Task: estimate the ωB97X-D3(BJ) result for the transition state for the gas-phase ligand-exchange reaction MoHF5 + SiH4 → MoH2F4 + SiH3F (singlet path).
Answer: r(Mo–F) for the bond being broken 2.07 angstrom, Mo-F Mayer bond order (breaking bond) 0.41, r(Si–H) for the bond being broken 1.68 angstrom, Si-H Mayer bond order (breaking bond) 0.42, forming Mo–H bond length 1.81 angstrom and Mayer bond order between the bond-forming Mo and H atoms 0.53